DFT results

Formula; Space group; Method; Result
BaY₂TiN₄; Cmcm, #63; r²SCAN; "principal component of the electric field gradient at the barium site 12.8 ×10²¹ V/m²; EFG asymmetry (Ba) 0.49; absolute value of the nuclear quadrupole coupling constant of barium 73.2 MHz; highest pure quadrupole resonance frequency of barium 38.1 MHz; principal component of the electric field gradient at the yttrium site 3.38 ×10²¹ V/m²; EFG asymmetry (Y) 0.09"
VIrGa; P6̄2m, #189; r²SCAN; "principal component of the electric field gradient at the vanadium site 5.10 ×10²¹ V/m²; EFG asymmetry (V) 0.33; absolute value of the nuclear quadrupole coupling constant of vanadium 6.42 MHz; highest pure quadrupole resonance frequency of vanadium 1.36 MHz; principal component of the electric field gradient at the gallium site 8.56 ×10²¹ V/m²; EFG asymmetry (Ga) 0.10"
Lu2GeO5; Pnma; r²SCAN; "principal component of the electric field gradient at the germanium site 6.94 ×10²¹ V/m²; EFG asymmetry (Ge) 0.80; absolute value of the nuclear quadrupole coupling constant of germanium 32.9 MHz; highest pure quadrupole resonance frequency of germanium 5.19 MHz"
La₅Ag₅Zn₂; C2/m, #12; r²SCAN; "principal component of the electric field gradient at the zinc site 6.08 ×10²¹ V/m²; EFG asymmetry (Zn) 0.04; absolute value of the nuclear quadrupole coupling constant of zinc 17.9 MHz; highest pure quadrupole resonance frequency of zinc 5.38 MHz"
Mg₂Pt₂In; Immm, #71; r²SCAN; "principal component of the electric field gradient at the magnesium site -1.09 ×10²¹ V/m²; EFG asymmetry (Mg) 0.40; absolute value of the nuclear quadrupole coupling constant of magnesium 5.26 MHz; highest pure quadrupole resonance frequency of magnesium 1.53 MHz; principal component of the electric field gradient at the indium site 29.8 ×10²¹ V/m²; EFG asymmetry (In) 0.56"
La2MgAu3Zn4; P-4m2; r²SCAN; "principal component of the electric field gradient at the lanthanum site 7.13 ×10²¹ V/m²; EFG asymmetry (La) 0.33; absolute value of the nuclear quadrupole coupling constant of lanthanum 35.5 MHz; highest pure quadrupole resonance frequency of lanthanum 7.53 MHz; principal component of the electric field gradient at the magnesium site -1.02 ×10²¹ V/m²; EFG asymmetry (Mg) 0.00"
LaY₂Sn; Cmcm, #63; r²SCAN; "principal component of the electric field gradient at the lanthanum site -0.33 ×10²¹ V/m²; EFG asymmetry (La) 0.46; absolute value of the nuclear quadrupole coupling constant of lanthanum 1.66 MHz; highest pure quadrupole resonance frequency of lanthanum 0.347 MHz; principal component of the electric field gradient at the tin site 2.62 ×10²¹ V/m²; EFG asymmetry (Sn) 0.61"
BaSr₂Ca₂F₁₀; I4/mmm, #139; r²SCAN; "principal component of the electric field gradient at the barium site -14.1 ×10²¹ V/m²; EFG asymmetry (Ba) 0.00; absolute value of the nuclear quadrupole coupling constant of barium 80.3 MHz; highest pure quadrupole resonance frequency of barium 40.1 MHz; principal component of the electric field gradient at the strontium site -1.07 ×10²¹ V/m²; EFG asymmetry (Sr) 0.00"
BaYGe₄N₇; P6₃mc, #186; r²SCAN; "principal component of the electric field gradient at the barium site 0.23 ×10²¹ V/m²; EFG asymmetry (Ba) 0.00; absolute value of the nuclear quadrupole coupling constant of barium 1.30 MHz; highest pure quadrupole resonance frequency of barium 0.650 MHz; principal component of the electric field gradient at the yttrium site -1.09 ×10²¹ V/m²; EFG asymmetry (Y) 0.00"
RbNaFe₂Br₈; C2/m, #12; r2SCAN+U+rVV10; "principal component of the electric field gradient at the rubidium site -3.62 ×10²¹ V/m²; EFG asymmetry (Rb) 0.87; absolute value of the nuclear quadrupole coupling constant of rubidium 11.7 MHz; highest pure quadrupole resonance frequency of rubidium 6.54 MHz; principal component of the electric field gradient at the sodium site -0.20 ×10²¹ V/m²; EFG asymmetry (Na) 0.08"
Y₃Mg₃CuZn₂; P6̄2m, #189; r²SCAN; "principal component of the electric field gradient at the yttrium site 3.82 ×10²¹ V/m²; EFG asymmetry (Y) 0.69; principal component of the electric field gradient at the magnesium site 0.12 ×10²¹ V/m²; EFG asymmetry (Mg) 0.01; absolute value of the nuclear quadrupole coupling constant of magnesium 0.589 MHz; highest pure quadrupole resonance frequency of magnesium 0.177 MHz"
Sr₄Ca₂Bi₅; Ibam, #72; r2SCAN+rVV10; "principal component of the electric field gradient at the calcium site 1.76 ×10²¹ V/m²; EFG asymmetry (Ca) 0.07; absolute value of the nuclear quadrupole coupling constant of calcium 1.73 MHz; highest pure quadrupole resonance frequency of calcium 0.371 MHz"
RbV3O6(SeO3)2; P63; r²SCAN; "principal component of the electric field gradient at the rubidium site 0.105 ×10²¹ V/m²; EFG asymmetry (Rb) 0.00; absolute value of the nuclear quadrupole coupling constant of rubidium 0.338 MHz; highest pure quadrupole resonance frequency of rubidium 0.169 MHz; principal component of the electric field gradient at the vanadium site -6.25 ×10²¹ V/m²; EFG asymmetry (V) 0.65"
Be₂TeSe; I4̄2d, #122; r²SCAN; "principal component of the electric field gradient at the selenium site 1.69 ×10²¹ V/m²; EFG asymmetry (Se) 0.00"
Sr₂LaSb₂; P3̄m1, #164; r2SCAN+rVV10; "principal component of the electric field gradient at the lanthanum site 1.16 ×10²¹ V/m²; EFG asymmetry (La) 0.00; absolute value of the nuclear quadrupole coupling constant of lanthanum 5.76 MHz; highest pure quadrupole resonance frequency of lanthanum 1.24 MHz; principal component of the electric field gradient at the strontium site 2.01 ×10²¹ V/m²; EFG asymmetry (Sr) 0.00"
Ba₆Ge₂NF; P2₁/c, #14; r2SCAN+rVV10; "principal component of the electric field gradient at the germanium site 2.80 ×10²¹ V/m²; EFG asymmetry (Ge) 0.82; absolute value of the nuclear quadrupole coupling constant of germanium 13.3 MHz; highest pure quadrupole resonance frequency of germanium 2.08 MHz; principal component of the electric field gradient at the nitrogen site 0.193 ×10²¹ V/m²; EFG asymmetry (N) 0.42"
Fr₂SrNb₂O₇; C2/m, #12; r²SCAN; "principal component of the electric field gradient at the niobium site -12.0 ×10²¹ V/m²; EFG asymmetry (Nb) 0.07; absolute value of the nuclear quadrupole coupling constant of niobium 92.6 MHz; highest pure quadrupole resonance frequency of niobium 15.4 MHz"
Au4Br3Cl; Cmm2; r2SCAN+rVV10; "principal component of the electric field gradient at the chlorine site -18.4 ×10²¹ V/m²; EFG asymmetry (Cl) 0.45; absolute value of the nuclear quadrupole coupling constant of chlorine 36.3 MHz; highest pure quadrupole resonance frequency of chlorine 18.8 MHz"
Mn₃Rh₃Se₈; R3̄m, #166; r²SCAN; "principal component of the electric field gradient at the rhodium site -2.64 ×10²¹ V/m²; EFG asymmetry (Rh) 0.74"
Rb2CdGeI6; R-3; r2SCAN+rVV10; "principal component of the electric field gradient at the germanium site 0.35 ×10²¹ V/m²; EFG asymmetry (Ge) 0.00; absolute value of the nuclear quadrupole coupling constant of germanium 1.64 MHz; highest pure quadrupole resonance frequency of germanium 0.274 MHz; principal component of the electric field gradient at the iodine site 42.3 ×10²¹ V/m²; EFG asymmetry (I) 0.05"
Mg₂Au₈Zn; Immm, #71; r²SCAN; "principal component of the electric field gradient at the magnesium site -1.23 ×10²¹ V/m²; EFG asymmetry (Mg) 0.23; absolute value of the nuclear quadrupole coupling constant of magnesium 5.92 MHz; highest pure quadrupole resonance frequency of magnesium 1.76 MHz; principal component of the electric field gradient at the zinc site 5.32 ×10²¹ V/m²; EFG asymmetry (Zn) 0.12"
Ba₃GdScS₆; R3̄c, #167; r2SCAN+rVV10; "principal component of the electric field gradient at the sulfur site 0.70 ×10²¹ V/m²; EFG asymmetry (S) 0.70; absolute value of the nuclear quadrupole coupling constant of sulfur 1.17 MHz; highest pure quadrupole resonance frequency of sulfur 0.629 MHz"
Y₄C₂O; Imma, #74; r²SCAN; "principal component of the electric field gradient at the oxygen site 1.15 ×10²¹ V/m²; EFG asymmetry (O) 0.04; absolute value of the nuclear quadrupole coupling constant of oxygen 0.710 MHz; highest pure quadrupole resonance frequency of oxygen 0.213 MHz"
LaPd₆Al₁₂; R3̄m, #166; r²SCAN; "principal component of the electric field gradient at the lanthanum site -3.93 ×10²¹ V/m²; EFG asymmetry (La) 0.00; absolute value of the nuclear quadrupole coupling constant of lanthanum 19.6 MHz; highest pure quadrupole resonance frequency of lanthanum 4.19 MHz; principal component of the electric field gradient at the palladium site -1.87 ×10²¹ V/m²; EFG asymmetry (Pd) 0.86"